Calculated properties

the gas-phase abstraction Pt(acac)2 + Cl → Pt(CH3C(O)CHC(CH2)O)(acac) + HCl, acac: acetylacetonate; r2SCAN-D4//ωB97X-D3(BJ) (remark: the same calculation in ωB97M-V missed its lab check on transition metals' reaction enthalpies); ΔHr(T = 298 K) -59.5 kJ/mol
the gas-phase ligand exchange Rh(EtCp)(cod) + Al(CH3)3 → Rh(CH3)(cod) + Al(EtCp)(CH3)2, cod: 1,5-cyclooctadiene; PW6B95-D3(BJ)//ωB97X-D3(BJ) (remark: not checked against measurements); ΔHr(T = 298 K) 145.4 kJ/mol
vapor-phase SiCl2 insertion into a bond of NiCl2 producing Ni(SiCl3)Cl; PBE0-D3(BJ)//ωB97X-D3(BJ) (remark: the same calculation in ωB97M-V missed its lab check on transition metals' reaction enthalpies; an atom bridges the metal and another atom in the product); ΔHr(T = 298 K) -138.2 kJ/mol
gas-phase SiH2Cl2 activation by IrCl(CO)3 through oxidative addition to yield Ir(SiH2Cl)Cl2(CO)3; ωB97M-V//ωB97X-D3(BJ) (remark: this method missed its lab check on transition metals' reaction enthalpies); ΔHr(T = 298 K) 10.9 kJ/mol; reaction Gibbs energy ΔrG at 100 °C and 1 bar 74.1 kJ/mol; reaction Gibbs energy ΔrG at 200 °C and 1 bar 91.6 kJ/mol; reaction Gibbs energy ΔrG at 300 °C and 1 bar 108.8 kJ/mol; reaction Gibbs energy ΔrG at 400 °C and 1 bar 125.9 kJ/mol
gas-phase protolysis Ir(acac)(cod) + (CH3)2NNH2 → Ir(CH3N(CH3)NH)(cod) + Hacac, Hacac: acetylacetone (enol), acac: acetylacetonate, cod: 1,5-cyclooctadiene; r2SCAN-D4//ωB97X-D3(BJ) (remark: the same calculation in ωB97M-V missed its lab check on transition metals' reaction enthalpies); ΔHr(T = 298 K) 95.2 kJ/mol
AlH(CH3)2 + (CH3)3CNH2 → Al((CH3)3CNH)(CH3)2 + H2 (protonolysis, gas phase); PW6B95-D3(BJ)//ωB97X-D3(BJ); ΔHr(T = 298 K) -85.8 kJ/mol
exchange reaction NbF5(g) + In(CH3)3(g) → Nb(CH3)F4(g) + In(CH3)2F(g); r2SCAN-D4//ωB97X-D3(BJ) (remark: not checked against measurements); ΔHr(T = 298 K) 39.9 kJ/mol
the gas-phase protolysis WCl6 + HBr → WBrCl5 + HCl; CCSD(T)//ωB97X-D3(BJ) (remark: the same calculation in ωB97M-V missed its lab check on transition metals' reaction enthalpies); ΔHr(T = 298 K) -2.8 kJ/mol